ZrTe4 (P4/mcc, No. 124) by r2SCAN+rVV10 => cutoff MFP giving half of the total lattice thermal conductivity at 300 K by the BTE with the r2SCAN meta-GGA 55.1 nm, four-phonon contribution to the total scattering rate of heat-carrying phonons at 300 K (BTE, r2SCAN) 3.0 %
Hf3CN2 (Immm, No. 71) by the bands' velocities (r2SCAN, with PBEsol's spin-orbit correction) => Drude plasma energy at the r2SCAN level, with any correction for the spin-orbit interaction 7.15 eV
GaAlN2 (P3m1), temperature: 300, carriers: electrons, doping: 19 by r2SCAN => n-type power factor anisotropy at 300 K (AMSET, best-axis peak over worst-axis value at the same doping) 1.0, peak n-type ZT at 300 K with an assumed lattice thermal conductivity 0.19, deformation potential Ξ of the conduction band 6.3 eV, electronic dielectric constant supplied to AMSET 4.8, static dielectric constant used in AMSET 9.0, effective polar-mode energy E_po 99 meV
IrLu2Ge2 (C2/m, No. 12) by r2SCAN, quasi-harmonic to first order => average linear CTE at 300 K (r2SCAN) 9.7 ppm/°C, r2SCAN average linear TEC in the range 300–1000 K 10.0 ppm/°C, average Grüneisen parameter at 300 K (r2SCAN) 1.57, r2SCAN thermal pressure coefficient at 300 K 3.24 MPa/K
PdSbSe (P213) by optB86b-vdW => density 7.85 g/cm³, decomposition energy (negative if stable) -69 meV/atom, D(E_F) 0.43 per eV per atom; vs observed: density 8.09 g/cm³ (milotaite, calculated from X-ray cell)
Os17Re12 (I-43m, No. 217) by r2SCAN => G 68 GPa, elastic modulus 193 GPa
α-boron by HSE06 => calculated electronic band gap 2.10 eV; vs observed: B (phase not stated): band gap 1.55 eV (298 K)
Mn4CoCuS8 (F-43m, No. 216) by HSE06 => calculated electronic band gap 0.00 eV